DFT results

| formula | space group | method | density [g/cc] | E_hull (compound itself excluded from the hull) [meV atom⁻¹] | atomization energy per atom [eV atom⁻¹] | electronic density of states at the Fermi level N(E_F) [per eV per atom] |
|---|---|---|---|---|---|---|
| BaPt4Si | Cmcm | r²SCAN | 13.23 | 38 | 5.68 | 0.40 |